Simulation summary

* W at the Σ5 (210)[001] symmetric tilt grain boundary in fcc Cu, one solute atom per 0.86 nm²: r²SCAN (remark: not checked against measurements) segregation energy to the free surface, referenced to a substitutional solute in bulk Cu, without solute migration to another surface site after cleavage (negative favours segregation) 1.28 eV
* Pd at the coincidence interface of Cu(111) with N-terminated TiN(111), one solute atom per 0.66 nm², matched at 4:3 surface cells, rotated by 30°, TiN strained by -2.4% and -2.4%: r²SCAN (remark: not checked against measurements; an idealized interface, with no sites tried inside the TiN) free-surface segregation energy of a substitutional solute in bulk copper, segregated to the TiN fracture surface (negative if bound) 1.38 eV
* Ni at the Cu/TaN coincidence phase boundary, (111) plane of Cu against the N-terminated (0001) plane of WC-type TaN, area per solute 0.66 nm², supercell with 4:3 surface cells, rotation angle 30°, in-plane strains in TaN of -0.6% and -0.6%: r²SCAN (remark: not checked against measurements; an idealized interface, with no sites tried inside the TaN; the fracture surfaces are metastable) free-surface segregation energy of a solute from a substitutional site in bulk Cu to the Cu fracture surface (negative if bound) 0.03 eV
* Al at the coincidence interface of Cu(111) with two sheets of graphene, one solute atom per 0.66 nm², matched at 12:13 surface cells, rotated by 16.1°, graphene strained by -1.5% and -1.5%: r²SCAN+rVV10 (remark: not checked against measurements; an idealized interface, with no sites tried inside the graphene) free-surface segregation energy of a solute from a substitutional site in bulk Cu to the Cu fracture surface (negative if bound) -0.22 eV
* In at the Cu(111)/bcc Ta(110) coincidence interface, 1 solute per 0.78 nm², 14:10 surface unit cell match, twist angle 10.2°, Ta strain 3.1% and -2.7%: r²SCAN (remark: not checked against measurements; an idealized interface, with no sites tried inside the Ta; the conductor would break within itself first) surface segregation energy of the solute at the Ta fracture surface relative to a substitutional site in bulk Cu (negative = favorable) -0.80 eV
* Si at the coincidence interface of Cu(111) with β-Si3N4(0001), one solute atom per 0.50 nm², matched at 9:1 surface cells, rotated by 0°, Si3N4 strained by -0.3% and -0.3%: r²SCAN (remark: not checked against measurements; an idealized interface, with no sites tried inside the Si3N4; the conductor would break within itself first; the fracture surfaces are metastable; includes a transfer of charge that parted faces wouldn't have) free-surface segregation energy of a substitutional solute in bulk copper, segregated to the Si3N4 fracture surface (negative if bound) 0.29 eV
* Cu(111)/Si-terminated 3C-SiC(111) coincidence interface containing Cl, area per solute 0.72 nm², supercell with 13:9 surface cells, rotation angle 13.9°, in-plane strains in SiC of -1.4% and -1.4%: r²SCAN (remark: not checked against measurements; an idealized interface, with no sites tried inside the SiC; the conductor would break within itself first; includes a transfer of charge that parted faces wouldn't have) free-surface segregation energy of a substitutional solute in bulk copper, segregated to the SiC fracture surface (negative if bound) -5.07 eV
* In at the coincidence interface of Cu(111) with Ru(0001), one solute atom per 0.72 nm², matched at 13:12 surface cells, rotated by 16.1°, Ru strained by -2.7% and -2.7%: r²SCAN (remark: not checked against measurements; an idealized interface, with no sites tried inside the Ru; the conductor would break within itself first) free-surface segregation energy of a solute from a substitutional site in bulk Cu to the Cu fracture surface (negative if bound) -1.23 eV
* Al segregated to the coincidence interface between Cu(111) and Mo(110), 1 solute per 1.11 nm², 10:8 surface unit cell match, twist angle 5.3°, Mo strain 0.3% and -1.7%: r²SCAN (remark: not checked against measurements; an idealized interface, with no sites tried inside the Mo; the conductor would break within itself first) free-surface segregation energy of a solute from a substitutional site in bulk Cu to the Cu fracture surface (negative if bound) -0.18 eV
* interfacial Ru in the coincidence cell of Cu(111) on Ta-terminated trigonal Ta2N(0001), area per solute 0.72 nm², supercell with 13:9 surface cells, rotation angle 13.9°, in-plane strains in Ta2N of -1.2% and -1.2%: r²SCAN (remark: not checked against measurements; an idealized interface, with no sites tried inside the Ta2N; the conductor would break within itself first) free-surface segregation energy of a solute from a substitutional site in bulk Cu to the Cu fracture surface (negative if bound) 0.12 eV
* Mn at the coincidence interface of Cu(111) with O-terminated α-quartz SiO2(0001), one solute atom per 0.66 nm², matched at 4:1 surface cells, rotated by 0°, SiO2 strained by 2.8% and 2.8%: r²SCAN (remark: not checked against measurements; an idealized interface, with no sites tried inside the SiO2; the fracture surfaces are metastable; the conductor would break within itself first; the bare oxygen-rich face may have a lower form) free-surface segregation energy of a solute from a substitutional site in bulk Cu to the Cu fracture surface (negative if bound) -0.24 eV
* S at the coherent Cu(111)/bilayer h-BN interface, area per solute 0.66 nm², supercell with 1:1 surface cells, rotation angle 0°, in-plane strains in BN of 0.7% and 0.7%: r²SCAN+rVV10 (remark: not checked against measurements; an idealized interface, with no sites tried inside the BN) free-surface segregation energy of a solute from a substitutional site in bulk Cu to the Cu fracture surface (negative if bound) -2.19 eV
* Mg segregated to the coincidence interface between Cu(111) and Ti(0001), 1 solute per 0.66 nm², 4:3 surface unit cell match, twist angle 30°, Ti strain -0.6% and -0.6%: r²SCAN (remark: not checked against measurements; an idealized interface, with no sites tried inside the Ti; the conductor would break within itself first) free-surface segregation energy of a solute from a substitutional site in bulk Cu to the Cu fracture surface (negative if bound) -0.60 eV